Relaxed structures from a DFT study of Ir on Zr's site at the prismatic ⟨a⟩ edge dislocation in Zr (P63/mmc)

They can include metastable forms and reference structures, such as a clean host or a free molecule. Learned potentials proposed many of the starting structures, and made any amorphous part.

The defect in the perfect supercell (IrZr255), relaxed in PBEsol with the first 34 atoms held:
256
Lattice="25.4644 0 0 12.7322 22.0528 0 0 0 10.2462" pbc="T T T"
Zr 12.732 7.351 0
Zr 11.141 10.108 0
Zr 14.324 10.108 0
Zr 19.098 12.864 0
Zr 23.873 15.621 0
Zr 27.056 15.621 0
Zr 25.464 18.377 0
Zr 12.732 3.676 2.562
Zr 12.732 9.189 2.562
Zr 7.958 11.945 2.562
Zr 17.507 11.945 2.562
Zr 22.281 14.702 2.562
Zr 25.464 14.702 2.562
Zr 28.648 14.702 2.562
Zr 23.873 17.459 2.562
Zr 27.056 17.459 2.562
Zr 25.464 20.215 2.562
Zr 12.732 7.351 5.123
Zr 11.141 10.108 5.123
Zr 14.324 10.108 5.123
Zr 19.098 12.864 5.123
Zr 23.873 15.621 5.123
Zr 27.056 15.621 5.123
Zr 25.464 18.377 5.123
Zr 12.732 3.676 7.685
Zr 12.732 9.189 7.685
Zr 7.958 11.945 7.685
Zr 17.507 11.945 7.685
Zr 22.281 14.702 7.685
Zr 25.464 14.702 7.685
Zr 28.648 14.702 7.685
Zr 23.873 17.459 7.685
Zr 27.056 17.459 7.685
Zr 25.464 20.215 7.685
Zr 6.362 1.819 0
Zr 9.546 1.837 0.001
Zr 12.746 1.837 0.001
Zr 15.945 1.838 0
Zr 3.195 1.876 0.002
Zr 19.151 1.858 0
Zr 4.775 4.595 0.001
Zr 7.956 4.589 0.001
Zr 11.142 4.59 0
Zr 14.33 4.594 0
Zr 17.517 4.597 0
Zr 20.701 4.578 0
Zr 27.095 4.586 0.002
Zr 9.544 7.348 0.001
Zr 19.094 7.348 0
Zr 22.282 7.344 0
Zr 25.454 7.337 0.001
Zr 6.36 7.352 0.001
Zr 15.915 7.351 0
Zr 28.63 7.357 0
Zr 7.955 10.111 0
Zr 17.509 10.108 0
Zr 20.695 10.101 0
Zr 23.87 10.105 0.001
Zr 27.058 10.112 0
Zr 30.237 10.106 0.001
Zr 9.552 12.87 0
Zr 12.732 12.864 0
Zr 15.917 12.865 0
Zr 22.282 12.865 0
Zr 25.465 12.864 0.001
Zr 28.652 12.87 0.001
Zr 31.837 12.877 0.001
Zr 11.148 15.628 0
Zr 14.319 15.619 0
Zr 17.503 15.628 0
Zr 20.691 15.621 0
Zr 30.248 15.635 0
Zr 33.437 15.646 0
Zr 12.724 18.395 0
Zr 15.909 18.381 0
Zr 19.095 18.377 0.001
Zr 22.281 18.378 0.001
Zr 28.66 18.385 0
Zr 31.861 18.402 -0.001
Zr 35.057 18.413 0
Zr 17.489 21.133 0.001
Zr 20.694 21.134 0
Zr 23.88 21.135 0.001
Zr 27.072 21.135 0
Zr 30.275 21.148 -0.001
Zr 33.498 21.178 0
Zr 1.511 0.916 2.484
Zr 20.735 0.94 2.538
Zr 23.931 0.953 2.515
Zr 25.421 3.607 2.484
Zr 35.054 20.244 2.538
Zr 4.74 0.904 2.565
Zr 7.944 0.916 2.566
Zr 11.139 0.92 2.562
Zr 14.333 0.918 2.562
Zr 17.53 0.923 2.562
Zr 3.173 3.67 2.575
Zr 6.348 3.664 2.561
Zr 9.54 3.673 2.564
Zr 15.909 3.676 2.56
Zr 19.079 3.684 2.568
Zr 22.258 3.696 2.58
Zr 4.756 6.423 2.561
Zr 7.944 6.424 2.563
Zr 11.133 6.43 2.562
Zr 14.318 6.432 2.562
Zr 17.495 6.436 2.564
Zr 20.671 6.444 2.557
Zr 23.867 6.424 2.562
Zr 27.026 6.41 2.565
Zr 6.359 9.182 2.564
Zr 9.544 9.183 2.562
Zr 15.912 9.189 2.561
Zr 19.094 9.19 2.561
Zr 22.282 9.183 2.566
Zr 25.462 9.185 2.557
Zr 28.638 9.179 2.566
Zr 11.138 11.941 2.562
Zr 14.323 11.943 2.561
Zr 20.689 11.943 2.561
Zr 23.872 11.942 2.562
Zr 27.056 11.944 2.562
Zr 30.239 11.943 2.562
Zr 9.546 14.696 2.56
Zr 12.729 14.69 2.564
Zr 15.915 14.697 2.561
Zr 19.096 14.703 2.561
Zr 31.834 14.71 2.562
Zr 11.138 17.437 2.568
Zr 14.325 17.437 2.558
Zr 17.502 17.462 2.566
Zr 20.687 17.459 2.562
Zr 30.251 17.47 2.559
Zr 33.437 17.477 2.562
Zr 12.738 20.185 2.58
Zr 15.905 20.214 2.562
Zr 19.094 20.215 2.557
Zr 22.28 20.216 2.562
Zr 28.663 20.22 2.559
Zr 31.862 20.233 2.555
Zr 3.141 1.803 5.124
Zr 6.343 1.835 5.124
Zr 9.545 1.835 5.124
Zr 12.74 1.837 5.124
Zr 15.936 1.838 5.123
Zr 19.137 1.838 5.123
Zr 22.325 1.829 5.122
Zr 25.466 1.839 5.121
Zr 4.755 4.583 5.127
Zr 7.944 4.585 5.125
Zr 11.138 4.591 5.124
Zr 14.324 4.593 5.123
Zr 17.503 4.595 5.123
Zr 20.684 4.606 5.122
Zr 23.908 4.592 5.122
Zr 27.004 4.576 5.124
Zr 6.351 7.344 5.125
Zr 9.54 7.346 5.123
Zr 22.28 7.337 5.123
Zr 28.633 7.333 5.124
Zr 15.912 7.353 5.123
Zr 19.096 7.354 5.123
Zr 25.461 7.37 5.125
Zr 7.953 10.107 5.124
Zr 17.507 10.108 5.123
Zr 20.692 10.104 5.123
Zr 23.875 10.11 5.124
Zr 27.055 10.114 5.123
Zr 30.235 10.106 5.124
Zr 9.549 12.866 5.123
Zr 12.732 12.861 5.123
Zr 15.916 12.864 5.123
Zr 22.282 12.865 5.123
Zr 25.466 12.867 5.124
Zr 28.652 12.868 5.124
Zr 31.834 12.872 5.124
Zr 11.139 15.618 5.123
Zr 14.325 15.618 5.123
Zr 17.505 15.625 5.123
Zr 20.691 15.621 5.123
Zr 30.243 15.63 5.123
Zr 33.433 15.639 5.123
Zr 12.739 18.367 5.122
Zr 15.902 18.384 5.123
Zr 19.101 18.378 5.124
Zr 22.285 18.377 5.124
Zr 28.65 18.379 5.123
Zr 31.838 18.39 5.123
Zr 35.033 18.411 5.123
Zr 17.521 21.122 5.125
Zr 20.695 21.13 5.123
Zr 23.878 21.136 5.124
Zr 27.065 21.133 5.123
Zr 30.254 21.134 5.123
Zr 33.44 21.145 5.123
Zr 14.339 21.166 5.122
Zr 36.619 21.177 5.122
Zr 4.737 0.903 7.685
Zr 7.943 0.914 7.681
Zr 11.138 0.92 7.686
Zr 14.332 0.917 7.685
Zr 17.529 0.923 7.684
Zr 20.733 0.939 7.708
Zr 23.928 0.951 7.73
Zr 3.167 3.666 7.678
Zr 6.347 3.662 7.688
Zr 9.539 3.672 7.685
Zr 15.907 3.676 7.686
Zr 19.077 3.684 7.679
Zr 22.254 3.695 7.662
Zr 4.753 6.422 7.688
Zr 7.943 6.424 7.686
Zr 11.132 6.43 7.685
Zr 14.317 6.432 7.685
Zr 17.494 6.436 7.682
Zr 20.67 6.443 7.688
Zr 23.865 6.425 7.684
Zr 27.023 6.408 7.685
Zr 6.359 9.182 7.685
Zr 9.544 9.183 7.685
Zr 15.912 9.189 7.685
Zr 19.094 9.19 7.685
Zr 22.282 9.182 7.681
Zr 25.463 9.186 7.691
Zr 28.636 9.179 7.681
Zr 11.137 11.94 7.685
Zr 14.323 11.943 7.685
Zr 20.69 11.943 7.686
Zr 23.872 11.943 7.685
Zr 27.056 11.944 7.685
Zr 30.239 11.942 7.686
Zr 9.546 14.695 7.686
Zr 12.729 14.69 7.682
Zr 15.915 14.697 7.685
Zr 19.096 14.703 7.686
Zr 31.833 14.71 7.685
Zr 11.137 17.436 7.679
Zr 14.323 17.436 7.688
Zr 17.501 17.462 7.681
Zr 20.687 17.459 7.685
Zr 30.251 17.47 7.687
Zr 33.437 17.475 7.684
Zr 12.735 20.181 7.662
Zr 15.904 20.212 7.684
Zr 19.094 20.215 7.691
Zr 22.279 20.216 7.685
Zr 28.663 20.22 7.687
Zr 31.86 20.232 7.691
Zr 35.052 20.242 7.707
Zr 1.505 0.914 7.761
Zr 25.416 3.603 7.761
Zr 22.452 1.912 10.245
Ir 25.973 2.131 10.231
Zr 23.848 4.585 10.245
Zr 14.302 21.118 10.245
Zr 36.754 21.244 10.245

The defect in the perfect supercell (IrZr255), relaxed in PBEsol with the first 38 atoms held:
256
Lattice="25.4644 0 0 12.7322 22.0528 0 0 0 10.2462" pbc="T T T"
Zr 12.732 1.838 0
Zr 12.732 7.351 0
Zr 11.141 10.108 0
Zr 14.324 10.108 0
Zr 19.098 12.864 0
Zr 31.83 12.864 0
Zr 23.873 15.621 0
Zr 27.056 15.621 0
Zr 25.464 18.377 0
Zr 12.732 3.676 2.562
Zr 12.732 9.189 2.562
Zr 7.958 11.945 2.562
Zr 17.507 11.945 2.562
Zr 22.281 14.702 2.562
Zr 25.464 14.702 2.562
Zr 28.648 14.702 2.562
Zr 23.873 17.459 2.562
Zr 27.056 17.459 2.562
Zr 25.464 20.215 2.562
Zr 12.732 1.838 5.123
Zr 12.732 7.351 5.123
Zr 11.141 10.108 5.123
Zr 14.324 10.108 5.123
Zr 19.098 12.864 5.123
Zr 31.83 12.864 5.123
Zr 23.873 15.621 5.123
Zr 27.056 15.621 5.123
Zr 25.464 18.377 5.123
Zr 12.732 3.676 7.685
Zr 12.732 9.189 7.685
Zr 7.958 11.945 7.685
Zr 17.507 11.945 7.685
Zr 22.281 14.702 7.685
Zr 25.464 14.702 7.685
Zr 28.648 14.702 7.685
Zr 23.873 17.459 7.685
Zr 27.056 17.459 7.685
Zr 25.464 20.215 7.685
Ir 25.465 1.225 0.008
Zr 6.355 1.847 -0.001
Zr 9.539 1.841 0
Zr 15.926 1.842 0
Zr 19.11 1.849 0.001
Zr 22.305 1.881 0.003
Zr 23.886 4.457 0
Zr 27.047 4.46 0.002
Zr 4.757 4.599 0
Zr 7.957 4.604 0
Zr 11.14 4.595 0
Zr 14.326 4.595 0
Zr 17.509 4.605 0.001
Zr 20.711 4.6 0.001
Zr 6.365 7.349 0
Zr 19.101 7.348 0.001
Zr 22.291 7.311 0.001
Zr 25.464 7.284 0
Zr 28.639 7.314 -0.001
Zr 9.548 7.355 0
Zr 15.917 7.356 0
Zr 7.954 10.109 0
Zr 17.512 10.108 0
Zr 20.702 10.09 0
Zr 23.877 10.082 0
Zr 27.053 10.082 0.001
Zr 30.228 10.092 0
Zr 9.548 12.867 0
Zr 12.733 12.871 0
Zr 15.918 12.866 0
Zr 22.286 12.856 0
Zr 25.465 12.856 0
Zr 28.644 12.857 0
Zr 11.138 15.626 0
Zr 14.33 15.625 0
Zr 17.506 15.627 0
Zr 20.691 15.619 0
Zr 30.239 15.621 0
Zr 33.425 15.628 0
Zr 12.734 18.375 0
Zr 15.932 18.39 -0.001
Zr 19.1 18.378 -0.001
Zr 22.28 18.379 0
Zr 28.65 18.38 0
Zr 31.831 18.38 0.001
Zr 35 18.39 0.001
Zr 20.686 21.141 0
Zr 23.872 21.135 0
Zr 27.058 21.136 0.001
Zr 30.244 21.143 0
Zr 36.631 21.099 0.001
Zr 17.494 21.157 -0.001
Zr 33.434 21.157 0.001
Zr 1.551 0.984 2.491
Zr 23.907 0.983 2.499
Zr 25.461 3.596 2.494
Zr 23.879 6.385 2.543
Zr 27.047 6.386 2.543
Zr 4.766 0.929 2.557
Zr 7.949 0.92 2.564
Zr 11.136 0.919 2.561
Zr 14.325 0.92 2.561
Zr 17.514 0.92 2.566
Zr 20.695 0.932 2.559
Zr 3.21 3.685 2.585
Zr 6.385 3.685 2.559
Zr 9.552 3.677 2.562
Zr 15.912 3.678 2.561
Zr 19.078 3.687 2.56
Zr 22.253 3.689 2.584
Zr 4.789 6.443 2.566
Zr 7.964 6.439 2.564
Zr 11.14 6.433 2.561
Zr 14.322 6.434 2.561
Zr 17.497 6.44 2.564
Zr 20.673 6.445 2.567
Zr 6.368 9.193 2.561
Zr 9.55 9.193 2.561
Zr 15.912 9.194 2.562
Zr 19.094 9.193 2.561
Zr 22.289 9.168 2.564
Zr 25.463 9.159 2.556
Zr 28.639 9.168 2.564
Zr 20.692 11.94 2.562
Zr 23.874 11.932 2.561
Zr 27.053 11.932 2.56
Zr 30.235 11.939 2.562
Zr 11.142 11.951 2.562
Zr 14.321 11.951 2.562
Zr 9.55 14.709 2.562
Zr 12.731 14.715 2.562
Zr 15.913 14.708 2.563
Zr 19.096 14.704 2.562
Zr 31.832 14.703 2.562
Zr 11.137 17.478 2.559
Zr 14.325 17.477 2.56
Zr 17.503 17.47 2.566
Zr 20.688 17.46 2.562
Zr 30.24 17.46 2.563
Zr 33.423 17.47 2.567
Zr 12.73 20.226 2.569
Zr 15.909 20.248 2.564
Zr 19.093 20.218 2.555
Zr 22.278 20.216 2.561
Zr 28.65 20.217 2.562
Zr 31.832 20.219 2.557
Zr 35.014 20.249 2.566
Zr 3.165 1.809 5.122
Zr 6.354 1.847 5.122
Zr 9.544 1.839 5.123
Zr 15.921 1.84 5.123
Zr 19.112 1.849 5.125
Zr 22.301 1.81 5.125
Zr 25.466 1.844 5.124
Zr 4.787 4.596 5.123
Zr 7.962 4.598 5.123
Zr 11.141 4.595 5.124
Zr 14.324 4.596 5.123
Zr 17.504 4.599 5.124
Zr 20.68 4.597 5.124
Zr 23.913 4.561 5.123
Zr 27.02 4.561 5.124
Zr 22.3 7.319 5.123
Zr 25.466 7.34 5.123
Zr 28.631 7.319 5.123
Zr 6.367 7.356 5.122
Zr 9.551 7.356 5.123
Zr 15.913 7.356 5.123
Zr 19.099 7.356 5.124
Zr 7.957 10.111 5.124
Zr 17.509 10.11 5.124
Zr 20.699 10.095 5.123
Zr 23.88 10.1 5.124
Zr 27.05 10.1 5.123
Zr 30.231 10.095 5.124
Zr 9.55 12.87 5.123
Zr 12.733 12.875 5.123
Zr 15.915 12.869 5.123
Zr 22.285 12.86 5.123
Zr 25.465 12.864 5.124
Zr 28.645 12.861 5.123
Zr 11.14 15.638 5.122
Zr 14.326 15.637 5.123
Zr 17.506 15.627 5.123
Zr 20.691 15.619 5.123
Zr 30.24 15.621 5.124
Zr 33.424 15.629 5.123
Zr 12.733 18.401 5.122
Zr 15.908 18.399 5.123
Zr 19.104 18.378 5.123
Zr 22.284 18.377 5.123
Zr 28.646 18.378 5.124
Zr 31.827 18.38 5.124
Zr 35.023 18.401 5.124
Zr 17.523 21.133 5.122
Zr 20.691 21.133 5.122
Zr 23.873 21.135 5.123
Zr 27.057 21.135 5.124
Zr 30.239 21.135 5.124
Zr 33.407 21.135 5.123
Zr 14.331 21.187 5.121
Zr 36.6 21.188 5.125
Zr 4.766 0.929 7.687
Zr 7.948 0.918 7.681
Zr 11.137 0.919 7.686
Zr 14.326 0.92 7.686
Zr 17.513 0.921 7.682
Zr 20.697 0.93 7.69
Zr 1.555 0.978 7.748
Zr 3.21 3.685 7.663
Zr 6.385 3.683 7.687
Zr 9.551 3.677 7.685
Zr 15.911 3.677 7.685
Zr 19.079 3.687 7.688
Zr 22.254 3.685 7.663
Zr 4.789 6.443 7.679
Zr 7.964 6.439 7.682
Zr 11.14 6.433 7.685
Zr 14.322 6.433 7.685
Zr 17.497 6.44 7.683
Zr 20.674 6.444 7.68
Zr 23.879 6.385 7.704
Zr 27.047 6.384 7.704
Zr 6.368 9.192 7.686
Zr 9.55 9.192 7.685
Zr 15.912 9.194 7.685
Zr 19.095 9.193 7.686
Zr 22.289 9.168 7.682
Zr 25.464 9.158 7.691
Zr 28.637 9.168 7.683
Zr 20.693 11.939 7.685
Zr 23.875 11.931 7.687
Zr 27.053 11.932 7.686
Zr 30.235 11.939 7.685
Zr 11.142 11.951 7.684
Zr 14.321 11.95 7.685
Zr 9.55 14.708 7.684
Zr 12.732 14.715 7.684
Zr 15.914 14.707 7.683
Zr 19.096 14.704 7.684
Zr 31.832 14.703 7.685
Zr 11.138 17.476 7.686
Zr 14.325 17.476 7.687
Zr 17.503 17.468 7.68
Zr 20.688 17.459 7.684
Zr 30.241 17.46 7.685
Zr 33.424 17.469 7.681
Zr 12.731 20.222 7.675
Zr 15.911 20.246 7.679
Zr 19.094 20.217 7.689
Zr 22.278 20.216 7.685
Zr 28.65 20.217 7.686
Zr 31.833 20.22 7.691
Zr 35.016 20.248 7.682
Zr 23.91 0.983 7.757
Zr 25.467 3.594 7.754
Zr 3.159 1.88 10.245
Zr 14.3 21.098 10.244
